Simulation summary

Task: estimate the r²SCAN result for La2RuPt3As4 (P-4m2, tetragonal).
Answer: lattice parameter a 4.360 Å and lattice constant c 10.19 Å

Q: What does LDA give for Mg5Pd4Ni(110) surface (P4/mmm, tetragonal) (8.5 Å film)?
A: The work function is 3.8 eV.

Task: estimate the r²SCAN result for Mg4Pd6SnPb (C2/m, monoclinic).
Answer: formation energy per atom -0.6 eV atom⁻¹

Q: What does GGA-PBEsol give for HfTa2Nb2 (R-3m, rhombohedral) (remark: without LO-TO splitting)?
A: The highest optical phonon frequency at Γ is 173 cm-1.

Task: estimate the optB86b-vdW result for antimony at the tellurium position (site 2 of 2) in ordered AgGaSe0.5Te1.5 (C2, monoclinic) (1 in 12) (remark: doubtful).
Answer: total magnetic moment per cell 0.354 μB and highest spin magnetic moment among all atomic sites 0.064 μB

Task: estimate the GGA-PBEsol result for Na12P4SbSe15 (R3m, rhombohedral).
Answer: computed widest DOS gap near the Fermi level EF 0.386 eV and computed E_LUMO − E_HOMO 0.000 eV

Task: estimate the GGA-PBEsol result for a neutral Al interstitial in Sr2In2Al (C2/m) (30-atom cell).
Answer: N(E) within ~0.4 eV of EF 0.504 states/eV per atom

Q: What does HISS give for a neutral Cu vacancy in Mg3AgCu2 (P4/mmm) (24-atom cell)?
A: The N(E) within ~0.4 eV of EF is 0.267 states/eV per atom.

Q: What does HSE give for neutral boron in an interstitial position in MgPtPd4 (Cmmm, orthorhombic) (36-atom cell)?
A: The N(E) within ~0.4 eV of EF is 0.590 states/eV per atom.

Task: estimate the EV93 result for MgLa2PtO6(010) surface (P21/c, monoclinic) (11.3 Å film).
Answer: ionization potential (IP) 4.5 eV

Task: estimate the PBEsol+DMFT result for Ca2Rh2Zn (C2/c, monoclinic).
Answer: highest long-lived on-site d-electron moment in the paramagnetic (PM) phase 0.080 μB, highest instantaneous on-site magnetic moment of the d electrons 0.978 μB and quasi-particle mass in units of the bare band mass 1.108

Q: What does r²SCAN give for sulfur at the phosphorus position (site 2 of 5) in InAl5P5Sb (Cm, monoclinic) (1 in 15)?
A: The lattice parameter a is 13.28 Å, the lattice constant b is 3.997 Å, the lattice constant c is 11.26 Å, the average distance from the dopant site to its 4 nearest neighbors is 2.503 Å and the relative change in mean atomic volume is -0.485 %.

Task: estimate the HSE result for Sc2S3(010) surface (C2/c, monoclinic) (16.3 Å film).
Answer: conduction band minimum below the vacuum level 4.1 eV

Q: What does HISS give for a neutral B vacancy (4-fold site) in VB3 (R-3m) (32-atom cell)?
A: The N(E) within ~0.4 eV of EF is 0.194 states/eV per atom.

Task: estimate the HSE result for a neutral Sc vacancy (site 2 of 2) in Sc3Te4 (Cmmm) (28-atom cell, Sc-rich) (remark: doubtful: it includes the strain energy of another functional's geometry).
Answer: formation energy 1.2 eV

Q: What does r²SCAN give for a neutral Pt-on-Pd antisite (6-fold site) in Sr3PtPd8 (C2/m) (36-atom cell)?
A: The N(E) within ~0.4 eV of EF is 0.600 states/eV per atom.

Task: estimate the MACE-MPA-0 (machine-learned potential) result for P substituting for O in LaRu4Cu3O12 (Im-3) (1 in 24).
Answer: substitution energy E_sub 2.2 eV

Task: estimate the r2SCAN+SOC result for Ta2PtPd4 (C2/m, monoclinic).
Answer: volume 15 A^3/atom

Q: What does GGA-PBEsol give for the (110) surface of Ag3Cu7 (P4/mmm) (4.0 Å film) (remark: doubtful)?
A: The N(E) within ~0.2 eV of EF is 0.280 states/eV per atom.

Task: estimate the GGA-PBEsol result for Ca3N2(10-11) surface (P-3m1, trigonal) (14.8 Å film).
Answer: surface energy σ 0.7 J/m2

Task: estimate the SOGGA result for a (110) film of TiCo2Si (about 8 Å thick, with Ni for the outermost Co) (remark: doubtful).
Answer: highest spin magnetic moment among all atomic sites 0.788 μB

Q: What does r²SCAN give for the (001) surface of LuNbO4 (C2/m) (20.2 Å film)?
A: The conduction band minimum below the vacuum level is 4.3 eV.

Task: estimate the HSE result for Se substituting for S (5-fold site) in Na2PdS2 (Cmc21) (1 in 20).
Answer: substitution energy E_sub 0.1 eV

Task: estimate the GGA-PBEsol result for the (100) surface of YCuBi2 (P4/nmm) (9.0 Å film).
Answer: surface energy σ 0.8 J/m2